Calculated properties

α-tin(II) oxide in P4/nmm, No. 129, H–H complex (H_i–H_i), charge +2, C1 symmetry, local vibrational mode: the 6th highest of 6, a bend or wag of H across its bond to O by r2SCAN (remark: the structure may be metastable in r2SCAN) -> harmonic isotopic shift on replacing ¹⁶O with ¹⁸O at a site 0.98 Å from the defect's H -0.9 cm-1
the reactant complex of the gas-phase ligand exchange Ni(EtCp)2 + Al(CH3)3 → Ni(EtCp)(CH3) + Al(EtCp)(CH3)2, triplet by PBE0-D3(BJ)//ωB97X-D3(BJ) (remark: not checked against measurements) -> H_rel (298 K, separated reactants as zero) -45.1 kJ/mol
tungsten monocarbide (WC) in P-6m2, No. 187, freestanding [2-1-10]-oriented nanowire, 1.86 nm in diameter,, 76-atom W38C38 repeat unit, axial transport at 300 K by r2SCAN (remark: not checked against measurements; magnetic here, unlike the bulk, perhaps spuriously) -> ballistic conductance 16.8 G₀, Sharvin conductance per unit cross section GSh/A 0.478 ×10¹⁵ S/m², area-normalized ballistic conductance relative to bulk 1.81, electrical conductivity normalized to the bulk value for the same constant relaxation time 1.39, majority-spin fraction of the ballistic conductance 52 %
ZrF4 (β polymorph), (100) surface, ligand transfer F* + Al(CH3)3 → CH3* + AlF(CH3)2, which hands CH3 to a top Zr atom (originally bonded to 6 F), surface unit cell of 1.54 nm² by ωB97M-V//r2SCAN+rVV10 (remark: r2SCAN+rVV10 missed its lab check on barriers; a higher saddle may lie on the way; a lower path may exist; a more strongly bound state lies off this path) -> overall energy barrier, desorption included (largest energy rise from any state to any later state) 1.92 eV
a parallel bilayer of CdI2-type ZnCl2 on PtS2 midway between AbC AbC and AbC BcA stacking, sites lettered from the bottom, anions in capitals, strained to a common lattice by r2SCAN+rVV10 (remark: not checked against measurements) -> total energy relative to the AbC AbC-stacked bilayer 11.42 meV per unit cell, vertical distance between the nearest atomic planes of adjacent layers 3.201 Å, electrostatic potential difference (vacuum above minus vacuum below) 133.6 mV
α-aluminum(III) oxide in R-3c, No. 167, Ta-on-Al substitution, total magnetic moment 1 μB for q = -3 and 0 μB for q = -4, metastable configuration at q = -4 by r2SCAN (remark: one charge is never the lowest (negative U); one charge would lose its carrier to a band; such values missed their lab check) -> Franck–Condon relaxation energy in charge state -3 after a vertical transition from charge state -4 1.24 eV, S (q = -3, from the q = -4 geometry) 25, ħΩ (charge -3, -3/-4 configuration coordinate) 39 meV, Franck–Condon relaxation energy in charge state -4 after a vertical transition from charge state -3 1.14 eV, S (q = -4, from the q = -3 geometry) 23, ħΩ (charge -4, -3/-4 configuration coordinate) 37 meV
reactant complex of the gas-phase protolysis Ir(CH2CHCHCH2)Cp + HCOOH → Ir(CH2CHCHCH2)(HCOO) + CpH, spin singlet by ωB97X-D3(BJ) -> r(Ir–C) of the scissile bond 2.19 Å, MBO of the Ir–C bond that breaks in the reaction 2.18, r(H–O) of the scissile bond 0.99 Å, MBO of the H–O bond that breaks in the reaction 0.86, iridium–oxygen distance for the bond that the reaction forms 3.43 Å, Ir-O Mayer bond order (bond formed by the reaction) 0.00
gaseous InCl2(NH3), name: amminedichloroindium by G0W0@ωB97X-D3(BJ)//ωB97X-D3(BJ) (remark: not checked against measurements) -> IE of occupied level 1, numbered from the top with degenerate levels merged 8.3 eV, IE of occupied level 2, numbered from the top with degenerate levels merged 10.8 eV, IE of occupied level 3, numbered from the top with degenerate levels merged 11.0 eV, IE of occupied level 4, numbered from the top with degenerate levels merged 11.2 eV, IE of occupied level 5, numbered from the top with degenerate levels merged 11.5 eV, IE of occupied level 6, numbered from the top with degenerate levels merged 11.9 eV
a-In-Ga-O (cation ratio In:Ga = 1:2), O atom (neighbours Ga at 1.85 Å (which has 4 O), Ga at 1.90 Å (5 O), In at 2.11 Å (5 O); 2.6 Å from the defect) at an O vacancy (charge +2; the missing O was bonded to 3 Ga; nearest metals Ga at 1.8 Å, Ga at 2.1 Å, Ga at 2.8 Å, In at 3.1 Å and Ga at 3.5 Å), broadened by 1 eV, energy scale aligned to the experimental peak of ZnO by r2SCAN with half a core hole (remark: such values missed their lab check; a learned potential made the glass) -> E_onset (O K-edge, σ = 0.25 Mb) 532.77 eV, E_centroid (O K-edge XAS, 528–548 eV) 539.30 eV, O K-edge XANES peak energy (peak 1 of 2) 535.0 eV, O K-edge XAS peak position (peak 2 of 2) 541.3 eV
Ge(110), with one H on each top Ge atom, etch step (*Ge)(*GeH)2Ge(CH3) + HCl(g) → (*Ge)(*GeH)GeCl(CH3) + *GeH2 (HCl breaking the Ge-Ge chain bond), 1.36 nm² cell by r2SCAN+rVV10 (remark: this method missed its lab check on barriers; a lower path may exist) -> activation energy from the adsorbed state 1.79 eV, ETS (relative to separated reactants) 1.64 eV, activation energy of the reverse reaction 0.34 eV, largest energy rise from any state to a later one on the reaction profile (overall barrier) 1.79 eV
a-Ga-Zn-O (cation ratio Ga:Zn = 2:1), O atom (bonded to 3 Ga; 3.97 Å from the defect) at an O vacancy (charge 0; the missing O was bonded to 2 Ga and 1 Zn; nearest metals Ga at 1.4 Å, Zn at 1.7 Å, Ga at 1.8 Å, Zn at 3.3 Å and Ga at 3.5 Å) by HSE06 on r2SCAN geometries (remark: such values missed their lab check; a learned potential made the glass) -> C_Q(¹⁷O) 5.31 MHz
solid La(C9H15O2)3(bipy) (C9H15O2 has SMILES CC(C)C(=O)C=C([O-])C(C)C), molecular crystal, P-1 symmetry, primitive-cell Z = 4, hypothetical structure with the Er analogue as template by r2SCAN-D4//rev-vdW-DF2 (remark: the same calculation in rev-vdW-DF2 missed its lab check on differences between like compounds) -> electronic energy change on sublimation (no vibrational terms) 179.4 kJ/mol, enthalpy of sublimation at 298 K, estimated as the static sublimation energy minus 2RT 174.5 kJ/mol, D4 dispersion contribution to the static sublimation energy 124.9 kJ/mol
monoclinic hafnium(IV) oxide, Al–Ta complex (Al_Hf–Ta_Hf), charge -1, spin 1/2, about C1 symmetry, nucleus: O with 1 Ta at 2.03 Å and 2 Hf at 2.08 to 2.09 Å, 2.03 Å from the atom with the most spin by HSE06 -> isotropic part of the ¹⁷O hyperfine tensor 3.07 MHz, uniaxial hyperfine constant b of the oxygen-17 nucleus (A∥ = a + 2b) -4.47 MHz, ¹⁷O nuclear quadrupole coupling e²Qq/h 2.60 MHz, ηQ 0.78, atomic spin population (Voronoi partitioning) 0.046 electrons, net p-electron spin within the atom's projector augmented-wave sphere 0.008 electrons
a-Ga-Zn-O (cation ratio Ga:Zn = 1:5), Zn atom (bonded to 4 O; 2.56 Å from the defect) at an O vacancy holding one H (charge +1; as H on metal; the missing O was bonded to 4 Zn; nearest metals Zn at 1.8 Å, Zn at 1.9 Å, Zn at 2.6 Å, Zn at 2.7 Å and Zn at 3.1 Å) by LAK on r2SCAN geometries (remark: such values missed their lab check; a learned potential made the glass) -> nuclear quadrupole coupling constant C_Q of ⁶⁷Zn 23.9 MHz
bare TiN(100), O atom (in C9H21O3Ti; bonded to C and Ti, and to Ti of the surface; one of 3 alike) of the adsorbed product of the step Ti(OiPr)4 → Ti(OiPr)3* + OiPr*, coverage 0.86 per nm² by r2SCAN ΔSCF on r2SCAN+rVV10 geometries (remark: not checked against measurements; not fully relaxed in its magnetic state; the product may have lower forms) -> initial-state part of the O 1s shift (relative to O bonded to C and Ti in gaseous Ti(OiPr)4, after adding the adsorbate-free surface's work function) 0.58 eV
a shorted capacitor of polar (Pca21) ZrO2 (001) between Ti-ended TiN(111) electrodes, 8 cation planes thick, rock-salt TiN strained to fit the film, abrupt single-domain model, polarization counted from cubic fluorite, with 1/2 O removed for each outermost cation at its top interface by PBEsol on r2SCAN+rVV10 geometries (remark: not checked against measurements; a band edge is near the Fermi level in r2SCAN+rVV10, so carriers may spill into the film; electrons in the film probably pin an interface's barrier; such voltages were far off in lab checks, mostly with the wrong sign) -> built-in potential at zero displacement field (top minus bottom electron barrier) -0.19 V
single Zn adatom on the Ti(0001) surface by r2SCAN+rVV10 (remark: this method missed its lab check on metal adatoms) -> energy of adsorption from the free atom (negative for stable adsorption) -1.707 eV
AlN(0001), with three F for every four top Al atoms, surface Al atom (bonded to F and 3 N; 1.7 Å below the adsorbate-free surface's top heavy atom; one of 2 alike) beside intact adsorbed MoO2Cl2, coverage 1.00 per nm² by r2SCAN ΔSCF on r2SCAN+rVV10 geometries (remark: its lab check passed, but had no case like this; the slab has an unscreened polarization field; the slab's own field lowers the top's lines by roughly 0.55 eV against the substrate's; its calibration, in a metal, may not carry over; a bond of the surface opens) -> binding energy Eb of the aluminum 2p3/2 level with respect to the vacuum level of the surface without adsorbates (calibrated to one measured line) 79.51 eV
hexagonal lanthanum sesquioxide in P-3m1, No. 164, C-on-O substitution, total magnetic moment 0 μB for q = +4 and 1 μB for q = +3, metastable configuration at q = +4 by r2SCAN (remark: one charge is never the lowest (negative U); such values missed their lab check) -> free-to-bound emission linewidth at 0 K (electron capture in charge state +4) 0.47 eV
gas-phase dissociative electron capture by [NbCl5(py)] producing Cl⁻ and neutral [NbCl4(py)], py: pyridine by r2SCAN-D4//ωB97X-D3(BJ) (remark: not checked against measurements) -> thermodynamic threshold energy at 0 K -0.38 eV
second intermediate in the aqueous cleavage of the Si-Si bond of SiF-Si across the dimer of a nine-atom cage cut from Si(100) and capped with H (a cluster model of silicon) by water, 3 further explicit waters, in pure water, associative path; at this point: with the bond broken and a new group on the center by ωB97M-V/SMD//B3LYP-D4 -> IAO net charge q(Si) of the central atom 1.12 e, leaving Si atom charge (IAO) -0.39 e, Si-O Wiberg bond order (new bond) 0.72
4H-carborundum, Ga–C complex (Ga_Si–C_i), 4H polytype, charge 0, spin 1/2, on the quasi-cubic site of Si, about Cs symmetry, nucleus: C with 4 Si at 1.86 to 1.90 Å, 3.02 Å from the atom with the most spin, mean of 2 alike by r2SCAN on HSE06 geometries -> atomic spin population (Voronoi partitioning) 0.018 electrons
gaseous BMe2(OiPr), name: isopropoxydimethylborane by G0W0@ωB97X-D3(BJ)//ωB97X-D3(BJ) (remark: not checked against measurements) -> IE of occupied level 13, numbered from the top with degenerate levels merged 22.0 eV, IE of occupied level 14, numbered from the top with degenerate levels merged 22.7 eV, IE of occupied level 15, numbered from the top with degenerate levels merged 24.9 eV, IE of occupied level 16, numbered from the top with degenerate levels merged 31.4 eV
amorphous HfO2 on amorphous SiO2, Hf atom (bonded to 5 O at 1.95 to 2.12 Å; 4.5 Å from the defect's centre; 1.3 Å into the amorphous HfO2 from the interface) at an O vacancy with added H (charge +3; 0.9 Å into the amorphous HfO2 from the interface) in a stack by r2SCAN ΔSCF on HSE06 geometries (remark: atoms' shifts narrowly missed their lab check; one small model of the interface; includes a wider rearrangement of the stack; atoms move off their sites; the passivant doesn't stay bonded at the defect; the frozen core made Hf's shifts 21% too large in test molecules) -> Hf 4f core-electron binding energy shift (ΔCEBE), zeroed at the interior average of the amorphous HfO2 film without the defect 0.96 eV